* MoCl5 adsorbed on Si(100)-(2×1), with one Cl on each dimer atom, coverage 0.85 per nm², intact: r2SCAN+rVV10 (remark: not checked against measurements) ΔE_ads (negative means binding) -0.40 eV
* RuAl in Pm-3m, (110) surface: r2SCAN+rVV10//rev-vdW-DF2 (remark: not checked against measurements) E_surf 2.73 J m-2
* a 2-atom Cu cluster on α-cristobalite SiO2(101) with 4.9 Si-H per nm², lowest heaped or upright form: r2SCAN+rVV10 min. d(Cu–Cu), intracluster 2.19 Å, nearest-neighbour distance to surface O 2.05 Å, Bader net charge on the supported cluster (positive = electron-deficient) 0.02 e, sum of the Hirshfeld spin moments of the cluster atoms 0.0 μ_B, cluster–support adhesion energy, E_adh (gas-phase cluster fixed in the adsorbed geometry as reference, positive for binding) 0.84 eV
* non-crystalline In–Ga–Zn oxide with [In]:[Ga]:[Zn] = 4:2:3, H atom (neighbours Zn at 1.69 Å (which has 4 O), In at 1.95 Å (5 O); nearest O at 2.53 and 2.54 Å) at interstitial H (charge -1; as H on metal; nearest metals Zn at 1.7 Å, In at 2.0 Å, Ga at 2.5 Å, Zn at 3.0 Å and In at 3.1 Å): r²SCAN (remark: such values missed their lab check, which had only other elements; a learned potential made the glass; usually not the lowest form at this charge; includes a lasting rearrangement of the glass) ²H quadrupole coupling C_Q (eQV_zz/h) 0.066 MHz, asymmetry parameter η of the electric field gradient tensor 0.11
* reaction of adsorbed H2O with adsorbed O to give 2 adsorbed OH on Rh(211): harmonic transition-state theory on r2SCAN+rVV10//rev-vdW-DF2 (remark: the same calculation in rev-vdW-DF2 missed its lab check on barriers; the barrier may be too low, as DFT didn't follow the whole path; the slab's lower magnetic state isn't used) base-10 logarithm of the per-site reverse rate constant in s⁻¹ at 300 °C and unit coverages 6.7
* gaseous ZrCl4(thf)⁺, doublet, cation of: tetrachloro(tetrahydrofuran)zirconium: ωB97X-D3(BJ) max. Hirshfeld spin on any one Cl atom 0.53, Hirshfeld spin population on the tetrahydrofuran ligand 0.00
* osmium (Os) in P63/mmc, suspended (10-10)-oriented film, 1.19 nm in thickness,, 10 atomic layers, both surfaces Os-terminated and cleaved 0.79 Å above the next layer, T = 300 K, transport along [0001]: RPBE on rescaled r2SCAN geometries (remark: not checked against measurements; functionals differ widely on its moments) ballistic conductance divided by width (G_b/W) 16.0 G₀/nm, area-normalized ballistic conductance 1.03 ×10¹⁵ S/m², specific ballistic conductance (G/A) divided by its bulk value 0.731, electrical conductivity normalized to the bulk value for the same constant relaxation time 0.433, majority-spin fraction of the ballistic conductance 52 %
* cyclo[CH2CH2CH2CH2CH2]_ads → cyclo[CH2CH2CH2CH2CH]_ads + H_ads at the Co/Si-terminated CoSi(100) surface: r2SCAN+rVV10//rev-vdW-DF2 (remark: not checked against measurements; the slab's lower magnetic state isn't used) reaction energy at infinite separation of the adsorbed species 0.03 eV
* gaseous MgCpH⁻, doublet, anion of: (cyclopentadienyl)hydridomagnesium: ωB97X-D3(BJ) (remark: more diffuse functions might bind the anion more; the ion is at best metastable) Hirshfeld charge of the magnesium atom -0.04 e, charge on the Cp moiety from Hirshfeld population analysis -0.66 e, Hirshfeld charge of the monatomic H ligand on the Mg center -0.30 e, spin population (Hirshfeld) of the magnesium atom 0.67, Cp spin population (Hirshfeld) 0.27, net Hirshfeld spin population at the lone H ligand of the central Mg 0.06
* nitrided SiO2 on the polar faces of 4H-SiC, Si atom (bonded to 1 H at 1.75 Å and 3 C at 1.82 to 1.86 Å; bonded to the added H; 6.0 Å into the 4H-SiC from the interface at the Si face (0001) of 4H-SiC) at interstitial H (charge +1; 4.5 Å into the 4H-SiC from the interface at the Si face (0001) of 4H-SiC) in a stack: HSE06 (remark: one small model of the interface) q_Si (IAO, ground state) 1.11 e
* dissociative ionization of gaseous GaH2(OH2) to GaH2⁺ + H2O + 2e⁻ by electron impact: PBE0-D3(BJ)//ωB97X-D3(BJ) (remark: not checked against measurements) thermodynamic threshold energy at 0 K 7.42 eV
* the aqueous equilibrium [SiF3(OH)(H2O)] + HF ⇌ [SiF4(H2O)2]: DLPNO-CCSD(T)/CBS//B3LYP-D4 plus ωB97M-V/SMD solvation with no outer waters (remark: not checked against measurements, and ωB97M-V/SMD's mean absolute error on binding constants is 8.1 log units) decimal logarithm of the equilibrium constant K at 25 °C 3.9